Simulation summary

At the r2SCAN+U level, Ba2GdMoO6 (space group C2/m) shows a shear modulus G of 65 GPa and a Young's modulus of elasticity of 168 GPa.